| compound | symmetry | theory | remark | theoretical E_gap [eV] |
|---|---|---|---|---|
| RbSrBiF6 | P-6 | r²SCAN | - | 5.9 |
| Y2Ru3Si | P63/mmc | r²SCAN | - | 0.0 |
| HgWO4 | Pnc2 | r²SCANh | - | 3.6 |
| AgTaF6 | P42/mcm | r²SCAN | - | 4.0 |
| BaSiF6 | R-3m | r²SCAN | - | 8.8 |
| rubidium erbium sulfide (RbErS2) | R-3m, rhombohedral | HSE | 4f levels left out | 3.1 |
| SiAs2S5 | C2, monoclinic | r²SCAN | - | 2.7 |
| Mg-Mn-Co compound MgMnCo4 | F-43m, cubic | r²SCAN | - | 0.0 |